crystal, space group, system, theory, remark, result, measured
TaN, -, "film, in (112̄0) orientation,, approximately 7 Å thick, with W on the outermost Ta sites", PBEsol, -, mean nearest-neighbor separation 2.123 Å; vertical distance between the top and bottom atoms 5.556 Å; distance from a substituted site to the nearest host atom in the film 2.031 Å, -
BiSbTe₃, "P2/m, #10", "ultrathin sheet, 2-layer stack", PBE+D3, -, ionization potential (IP) 4.88 eV, -
In₃TeSeS, "Cm, #8", -, PBE+D3(BJ), -, average interlayer distance d 8.537 Å, -
HfSi, -, "film, in (100) orientation,, approximately 14 Å thick", optB88-vdW, -, work function φ 3.19 eV, -
Rh2O3(II)-type Al₂O₃(0 1 0) surface, -, 7.2 Å thick film, PBEsol, -, γ_surf 2.21 J m-2, Al2O3 (phase not stated): mean surface energy 0.905 J/m² (polycrystal)
α-MnTe, -, -, PBEsol, -, "near-Fermi-level density of states (DOS, window half-width ≈ 0.4 eV) 0.198 states/eV per atom; max. atomic spin moment ms 4.109 μ_B", "ordered moment 5 μB (NiAs type, for Mn)"
Si5GeN8, Cc, "Ga substituting for Si (site 2 of 5), 1 in 10", PBE+D3(BJ), "doubtful: the moment doesn't fit the electron count, so bands are partly filled on this k-mesh", total magnetization of the cell 0.500 μ_B; max. atomic spin moment ms 0.251 μ_B, -
sphalerite (ZnS), -, "nitrogen at the sulfur position (N_S), N doping level: 25%", HSE06, doubtful, total magnetization of the cell 0.111 μ_B; max. atomic spin moment ms 0.025 μ_B, -